Simulation summary

HISS run on Al_In + F near the interface of amorphous HfO₂ on amorphous In₂O₃, within non-crystalline In₂O₃, 6.7 Å from interface no. 1 (remark: one site in one model; a metastable level in HSE06; the glass itself may hold the carrier; includes a wider rearrangement of the stack; involves a charge at which the stack's own anions bond to each other; the same calculation in HSE06 missed its lab check) finished: Et − Ev (+1/0), a-In₂O₃ = 2.78 eV